With r2SCAN+rVV10, we obtain for the reaction O-H* + O-GaMe2* → (O)2GaMe* + CH4 (later ligand exchange; following O-H* + GaMe3 → O-GaMe2* + CH4; the grafted Ga is bonded to one O and one OH of the surface) on hydroxylated monoclinic HfO₂(1̄11) surface bearing 2.3 terminal OH and 2.3 bridging OH per nm² (1.31 nm² cell) (remark: charges from the smooth valence density) a Bader charge of the reacting O atom at the transition state of -1.25 e, a Bader charge of the reacting H atom at the transition state of 0.42 e, a Bader charge of the reacting Ga atom at the transition state of 1.59 e and a Bader charge of the reacting C atom at the transition state of -0.40 e. With r2SCAN+rVV10, we obtain for Al- and Mo-codoped o-HfO₂ (Pca2₁), Al at 6.25% and Mo at 3.12% of the cation sublattice (stress-free, one quasi-random Hf29Al2MoO64 cell, uniform polarization reversal with the polar and spacer layers swapping roles) (remark: this method missed its lab check; real films switch at far lower fields) an intrinsic coercive field from the path's steepest slope (forward) of 10.0 MV/cm and an intrinsic coercive field from the path's steepest slope (backward) of 10.0 MV/cm. Calculations on an O atom (neighbours Ga at 1.77 Å (which has 3 O), Zn at 1.96 Å (4 O), In at 2.19 Å (5 O); 3.48 Å from the defect) at an O vacancy (charge +2; the missing O was bonded to 1 Ga and 2 Zn; nearest metals Zn at 2.2 Å, Ga at 2.7 Å, Zn at 2.8 Å, Zn at 3.0 Å and Ga at 3.5 Å) in amorphous phase of InGaZnO₄ (3 K/ps quench) (1 eV broadening, energy scale calibrated to ZnO's measured peak) with LAK with a full core hole on r2SCAN geometries (remark: not checked against measurements; a learned potential made the glass; includes a lasting rearrangement of the glass) yield a peak cross-section of the O K-edge absorption (1st of 5 peaks) of 1.03 Mb, a peak cross-section of the O K-edge absorption (2nd of 5 peaks) of 0.64 Mb, a peak cross-section of the O K-edge absorption (3rd of 5 peaks) of 0.71 Mb, a peak cross-section of the O K-edge absorption (4th of 5 peaks) of 0.74 Mb and a peak cross-section of the O K-edge absorption (5th of 5 peaks) of 0.44 Mb. Calculations on the (Al(Zr)–Al(Zr)) defect complex in monoclinic zirconia (charge -1, spin 1/2, about C1 symmetry, nucleus: Zr with 7 O at 2.09 to 2.25 Å, 3.42 Å from the atom with the most spin) with DD-PBE0 on HSE06 geometries (remark: this charge is never the stable one; the sign means little, as η is near 1) yield a quadrupole coupling eQVzz/h of ⁹¹Zr of 24.3 MHz.